DFT results

When a Hf atom (bonded to 7 O at 2.07 to 2.30 Å; 4.0 Å into the amorphous HfO2 from the SiO2/HfO2 interface nearest the channel's upper face) in a stack of HfO₂/SiO₂ gate stack on Si₀.₇₅Ge₀.₂₅(001) biaxially strained to Si is calculated with HSE06 (remark: one small model of the interface; the alloy is an ordered stand-in), the intrinsic-atomic-orbital (IAO) charge of Hf (ground state) is 1.55 e.
We ran HSE06 on HSE06+D3(BJ) geometries on a Hf atom (bonded to 5 O at 1.90 to 2.12 Å; 2.2 Å from the defect's centre; 5.2 Å into the amorphous HfO2 from the interface) at an O vacancy (charge +2; 3.2 Å into the amorphous HfO2 from the interface) in a stack of a-HfO₂-coated WS₂ monolayer (remark: one small model of the interface) and found that its intrinsic-atomic-orbital (IAO) charge of Hf (ground state) is 1.53 e.
We ran HSE06 on a Hf atom (bonded to 8 O at 1.99 to 2.49 Å; 2.0 Å from the defect's centre; 5.3 Å into the amorphous HfO2 from the interface) at an O vacancy (charge +2; 3.7 Å into the amorphous HfO2 from the interface) in a stack of amorphous InGaZnO₄ with an amorphous HfO₂ overlayer (remark: one small model of the interface; includes a wider rearrangement of the stack) and found that its intrinsic-atomic-orbital (IAO) charge of Hf (ground state) is 1.54 e.